Computed values

r2SCAN gives ZnSc4N3 in P63/mmc a largest site-resolved magnetic moment of 0.04 μB, a μ0M of 0.03 T and a magnitude of the spin polarisation of the Fermi-level density of states of 42 %.

r2SCAN predicts that gamma TiAl (remark: the magnetic order is undecided) has a largest site-resolved magnetic moment of 0.36 μB, a μ0M of 0.00 T, a magnitude of the spin polarisation of the Fermi-level density of states of 0.00 % and an E(lowest non-FM order) − E(FM) of -1 meV per magnetic atom.

r2SCAN gives HfTi3Fe4Sb4 in Pm a largest site-resolved magnetic moment of 2.24 μB, a μ0M of 0.00 T, a magnitude of the spin polarisation of the Fermi-level density of states of 4 % and an E(lowest non-FM order) − E(FM) of -53 meV per magnetic atom.

r2SCAN predicts that Ti8Pt5Be11 in Pmm2 (remark: the magnetic order is undecided) has a largest site-resolved magnetic moment of 0.59 μB, a μ0M of 0.00 T, a magnitude of the spin polarisation of the Fermi-level density of states of 0.00 % and an E(lowest non-FM order) − E(FM) of -1.6 meV per magnetic atom.

r2SCAN predicts that Mg2Ir2Be in P4/mbm (remark: the magnetic order is undecided) has a largest site-resolved magnetic moment of 0.26 μB, a μ0M of 0.00 T, a magnitude of the spin polarisation of the Fermi-level density of states of 0.00 % and an E(lowest non-FM order) − E(FM) of -2 meV per magnetic atom.

r2SCAN+rVV10 gives Sc4CuBi2 in P-4m2 (remark: the magnetic order is undecided) a largest site-resolved magnetic moment of 0.40 μB, a μ0M of 0.08 T, a magnitude of the spin polarisation of the Fermi-level density of states of 13 % and an E(lowest non-FM order) − E(FM) of 2 meV per magnetic atom.

r2SCAN gives Sr3Mo4O12 in Im-3m a largest site-resolved magnetic moment of 0.72 μB, a μ0M of 0.00 T, a magnitude of the spin polarisation of the Fermi-level density of states of 21 % and an E(lowest non-FM order) − E(FM) of 12 meV per magnetic atom.

r2SCAN predicts that Mn4Fe8AlB4 in P-4m2 has a largest site-resolved magnetic moment of 2.83 μB, a μ0M of 1.94 T, a magnitude of the spin polarisation of the Fermi-level density of states of 21 % and an E(lowest non-FM order) − E(FM) of 6 meV per magnetic atom.

r2SCAN predicts that LaCo11Al2 in I-42m has a largest site-resolved magnetic moment of 2.01 μB, a μ0M of 1.09 T, a magnitude of the spin polarisation of the Fermi-level density of states of 59 % and an E(lowest non-FM order) − E(FM) of 64 meV per magnetic atom.

r2SCAN predicts that Ti3P in P42/n has a largest site-resolved magnetic moment of 0.34 μB, a μ0M of 0.00 T, a magnitude of the spin polarisation of the Fermi-level density of states of 0.00 % and an E(lowest non-FM order) − E(FM) of -5 meV per magnetic atom.

r2SCAN gives Sc6ON2 in P-3m1 a largest site-resolved magnetic moment of 0.15 μB, a μ0M of 0.00 T, a magnitude of the spin polarisation of the Fermi-level density of states of 0.00 % and an E(lowest non-FM order) − E(FM) of -8 meV per magnetic atom.

r2SCAN gives Mn2Fe3Be in P63/mmc (remark: the magnetic order is undecided) a largest site-resolved magnetic moment of 3.68 μB, a μ0M of 0.00 T, a magnitude of the spin polarisation of the Fermi-level density of states of 0.00 % and an E(lowest non-FM order) − E(FM) of -36 meV per magnetic atom.

r2SCAN gives Gd4Cu2O in I4/mmm (remark: the magnetic order is undecided) a largest site-resolved magnetic moment of 7.10 μB, a μ0M of 0.00 T, a magnitude of the spin polarisation of the Fermi-level density of states of 0.00 % and an E(lowest non-FM order) − E(FM) of -2 meV per magnetic atom.

r2SCAN predicts that W2Ni3P in R-3m (remark: the magnetic order is undecided) has a largest site-resolved magnetic moment of 0.42 μB, a μ0M of 0.23 T, a magnitude of the spin polarisation of the Fermi-level density of states of 16 % and an E(lowest non-FM order) − E(FM) of 3 meV per magnetic atom.

r2SCAN gives Ti3V5C3 in P4/mmm a largest site-resolved magnetic moment of 1.07 μB, a μ0M of 0.00 T, a magnitude of the spin polarisation of the Fermi-level density of states of 0.00 % and an E(lowest non-FM order) − E(FM) of -63 meV per magnetic atom.

r2SCAN predicts that Sc5Co2Bi in P4/mmm has a largest site-resolved magnetic moment of 1.38 μB, a μ0M of 0.22 T, a magnitude of the spin polarisation of the Fermi-level density of states of 45 % and an E(lowest non-FM order) − E(FM) of 28 meV per magnetic atom.

r2SCAN predicts that Sc6Al2O in Fm-3m (remark: the magnetic order is undecided) has a largest site-resolved magnetic moment of 0.14 μB, a μ0M of 0.00 T, a magnitude of the spin polarisation of the Fermi-level density of states of 0.00 % and an E(lowest non-FM order) − E(FM) of -1 meV per magnetic atom.

r2SCAN predicts that L21 Rh2HfIn (remark: the magnetic order is undecided) has a largest site-resolved magnetic moment of 0.22 μB, a μ0M of 0.08 T, a magnitude of the spin polarisation of the Fermi-level density of states of 5 % and an E(lowest non-FM order) − E(FM) of 3 meV per magnetic atom.

r2SCAN gives Ti15C8 in Cm (remark: the magnetic order is undecided) a largest site-resolved magnetic moment of 0.24 μB, a μ0M of 0.00 T, a magnitude of the spin polarisation of the Fermi-level density of states of 0.00 % and an E(lowest non-FM order) − E(FM) of -3 meV per magnetic atom.

r2SCAN gives RaAcFe2O5 in P4/mmm a largest site-resolved magnetic moment of 3.58 μB, a μ0M of 0.00 T and an E(lowest non-FM order) − E(FM) of -166 meV per magnetic atom.

r2SCAN predicts that Ta3Re3Co2B in P-62m has a largest site-resolved magnetic moment of 1.06 μB, a μ0M of 0.00 T, a magnitude of the spin polarisation of the Fermi-level density of states of 0.00 % and an E(lowest non-FM order) − E(FM) of -43 meV per magnetic atom.

r2SCAN predicts that infinite-layer SrCuO2 in P4/mmm has a largest site-resolved magnetic moment of 0.46 μB, a μ0M of 0.00 T and an E(lowest non-FM order) − E(FM) of -31 meV per magnetic atom.

r2SCAN gives Fe3CoSi8 in C2/m a largest site-resolved magnetic moment of 0.55 μB, a μ0M of 0.08 T, a magnitude of the spin polarisation of the Fermi-level density of states of 99 % and an E(lowest non-FM order) − E(FM) of 7 meV per magnetic atom.

r2SCAN predicts that full-Heusler Ru2VGe (remark: the magnetic order is undecided) has a largest site-resolved magnetic moment of 1.04 μB, a μ0M of 0.22 T, a magnitude of the spin polarisation of the Fermi-level density of states of 98 % and an E(lowest non-FM order) − E(FM) of 4 meV per magnetic atom.

r2SCAN gives Th4Cr2Co2Si6CSe2 in I4/mmm (remark: the magnetic order is undecided) a largest site-resolved magnetic moment of 1.67 μB, a μ0M of 0.14 T, a magnitude of the spin polarisation of the Fermi-level density of states of 24 % and an E(lowest non-FM order) − E(FM) of 1 meV per magnetic atom.

r2SCAN gives WC-type TaC in P-6m2 (remark: the magnetic order is undecided) a largest site-resolved magnetic moment of 0.23 μB, a μ0M of 0.00 T, a magnitude of the spin polarisation of the Fermi-level density of states of 0.00 % and an E(lowest non-FM order) − E(FM) of -1.6 meV per magnetic atom.

r2SCAN predicts that La2Co3Si5 in Ibam (remark: the magnetic order is undecided) has a largest site-resolved magnetic moment of 0.95 μB, a μ0M of 0.00 T, a magnitude of the spin polarisation of the Fermi-level density of states of 0.00 % and an E(lowest non-FM order) − E(FM) of -1 meV per magnetic atom.

r2SCAN predicts that Sc3ZrO in P4/mmm has a largest site-resolved magnetic moment of 1.02 μB, a μ0M of 0.00 T, a magnitude of the spin polarisation of the Fermi-level density of states of 0.00 % and an E(lowest non-FM order) − E(FM) of -35 meV per magnetic atom.

r2SCAN predicts that CoB in I41/amd (remark: the magnetic order is undecided) has a largest site-resolved magnetic moment of 0.34 μB, a μ0M of 0.23 T, a magnitude of the spin polarisation of the Fermi-level density of states of 26 % and an E(lowest non-FM order) − E(FM) of 1.8 meV per magnetic atom.

r2SCAN gives ZrReSi in P4/nmm (remark: the magnetic order is undecided) a largest site-resolved magnetic moment of 0.20 μB, a μ0M of 0.07 T, a magnitude of the spin polarisation of the Fermi-level density of states of 3 % and an E(lowest non-FM order) − E(FM) of 3 meV per magnetic atom.

r2SCAN+U gives Na2Fe2GeO6 in P43 a largest site-resolved magnetic moment of 3.70 μB, a μ0M of 0.00 T and an E(lowest non-FM order) − E(FM) of -183.6 meV per magnetic atom.

r2SCAN predicts that ZnMnO2 in Pna21 has a largest site-resolved magnetic moment of 3.93 μB, a μ0M of 0.00 T and an E(lowest non-FM order) − E(FM) of -121 meV per magnetic atom.